Cs2Na2CdP2 (R-3m) was studied in SCAN+rVV10 (remark: doubtful), where its hole mass (harmonic mean over directions) equals 1.750 m_e.

SnCdAg2S2Se2 (Fmm2, no. 42) was studied in PET-OMat-S (machine-learned potential) (remark: without LO-TO splitting), where its highest zone-center phonon frequency equals 291 cm⁻¹.